SCAN run on WMoGeSi3 (P4mm), neutral Mo-on-W antisite, 24-atom cell finished: electronic DOS in a window of about ±0.4 eV centered on the Fermi energy = 0.112 states/eV per atom
r2SCAN meta-GGA run on orthorhombic ScAlTa2O8 (No. 65), (010) facet, 10.1 Å thick film finished: valence band maximum below the vacuum level = 7.25 eV
r²SCAN+rVV10 run on rhombohedral Ti2Zr2MoC5 (No. 160), neutral carbon vacancy (V_C) (site 3 of 5), simulation box of 40 atoms finished: electronic DOS in a window of about ±0.4 eV centered on the Fermi energy = 0.264 states/eV per atom
HSE06 hybrid DFT run on orthorhombic La2HfO5 (No. 63), zirconium on the lanthanum site (Zr_La), site fraction 1/8 finished: computed widest gap in the density of states around EF = 4.088 eV, computed occupied-unoccupied gap = 0.736 eV, net μ_spin per cell = 1 μB, maximum atom-resolved spin moment = 0.032 μB
r²SCAN+SOC run on Nb3WC4 (R-3m), Mo substituting for W, 1 in 4 finished: ΔE_sub = -0.29 eV
r2SCAN meta-GGA run on rhombohedral SnSi3CGe3 (No. 160), gallium on the tin site (Ga_Sn), site fraction 1/4 finished: electronic DOS in a window of about ±0.4 eV centered on the Fermi energy = 0.106 states/eV per atom
DFT (PBEsol) run on TiHfCN (P4mm), P substituting for C (site 1 of 3), 1 in 12 finished: electronic DOS in a window of about ±0.4 eV centered on the Fermi energy = 0.308 states/eV per atom
HSE06 hybrid DFT run on tetragonal TiVW (No. 129), (100) facet, 9.3 Å thick film finished: computed band-gap energy = 0.00 eV
HSE06 hybrid DFT run on cubic NbMo (No. 227), (311) facet, 7.7 Å thick film finished: electronic DOS in a window of about ±0.2 eV centered on the Fermi energy = 0.760 states/eV per atom
DFT-LDA run on trigonal CoAl5 (No. 164), (11-20) facet, 8.4 Å thick film (remark: doubtful: it includes the strain energy of another functional's geometry) finished: surface energy per unit area = 1.45 J m⁻²
HSE06 hybrid DFT run on monoclinic CoCuAl (No. 11), (100) facet, 3.8 Å thick film finished: electronic DOS in a window of about ±0.2 eV centered on the Fermi energy = 0.393 states/eV per atom, degree of spin polarisation around EF = 4.80 %, maximum atom-resolved spin moment = 1.898 μB
r2SCAN meta-GGA run on Hf6InN (R-3), neutral In-on-Hf antisite, 32-atom cell finished: average outward breathing displacement of the defect's nearest neighbours = 0.071 Å, greatest distance moved by any host atom = 0.117 Å